Simulation summary

formula  case  theory  remark  ¹⁷O QCC (C_Q) [MHz]
amorphous InGaZnO$_{4}$ (a-InGaZnO$_{4}$)  O atom (bonded to 2 In, 1 Ga and 1 Zn; 3.87 Å from the defect) at an O vacancy holding one H (charge -1; as H on metal; the missing O was bonded to 2 Ga and 2 Zn; nearest metals Zn at 2.0 Å, Ga at 2.0 Å, Zn at 2.0 Å, Ga at 2.4 Å and Zn at 3.3 Å)  LAK on r²SCAN geometries  such values missed their lab check; a learned potential made the glass; metals trap two of the electrons, and in HSE06 such forms are almost never as stable as charge +1  -2.98